DFT results

crystal; symmetry; case; method; remark; result; experiment
CaNiSi2; Cmcm, orthorhombic; -; LDA; -; mean atomic volume 16.0 Å³ per atom; -
ZnIn3AsSe4; P1, triclinic; P1 order with 39% unlike pairs; HSE06; -; total energy with respect to the P1 configuration with 50% unlike-atom pairs 9.996 meV/atom; -
SnHg5S6; P2/m, monoclinic; -; PBEsol; -; near-Fermi-level density of states (DOS, window half-width ≈ 0.4 eV) 0.224 states/eV per atom; -
Na5CrNi4O10; R-3m; -; PBE+U; -; "lattice parameter along the a axis 3.009 Å; unit-cell parameter c 79.88 Å"; -
InF3; R-3c, rhombohedral; +0.75% biaxial strain in the (0001) plane; PBE0@PBE; -; calculated min. direct gap 7.093 eV; unstrained InF3 (R-3c): band gap 8.2 eV
Cs3SbO4; Imm2, orthorhombic; -; HSE06; -; calculated bandgap 4.39 eV; -
Sc3CoGa3Ge2; P-62m, hexagonal; -; PET-OMat-S (machine-learned potential); -; mean atomic volume 17.1 Å³ per atom; -
Sr2HfS4; Pbam, orthorhombic; -; r2SCAN; -; average electron effective mass 0.59 m₀; -
Sr3VN3; Cmcm, orthorhombic; on the lattice of Sr3NbN3; r2SCAN; -; calculated min. direct gap 1.403 eV; -
Sr4Sb2O; I4mm; -; PBEsol; -; Θ_D (elastic) 251.4 K; -
Ba2LaRhO6; C2/m, monoclinic; -; r2SCAN; -; "near-Fermi-level density of states (DOS, window half-width ≈ 0.2 eV) 0.396 states/eV per atom; spin polarisation in the vicinity of the Fermi level -100 %; highest spin magnetic moment among all atomic sites 1.149 μ_B"; -
In4SnSb2Se; Aem2; -; HSE06; doubtful: it includes the strain energy of another functional's geometry; ΔE relative to the I-42m configuration 14.64 meV/atom; -